{"compound": "clinopyroxene MgCaGe2O6", "method": "r2SCAN", "mean atomic volume [Å³/atom]": 12}
{"compound": "In15Y15NaAsO48", "space_group": "P1, No. 1", "method": "HSE06", "mean atomic volume [Å³/atom]": 13}
{"compound": "potassium gadolinium oxide (KGdO2)", "space_group": "R-3m, No. 166", "method": "r2SCAN", "mean atomic volume [Å³/atom]": 17}
{"compound": "Hg4TeS3", "space_group": "Pmn21", "method": "r2SCAN+rVV10", "mean atomic volume [Å³/atom]": 28}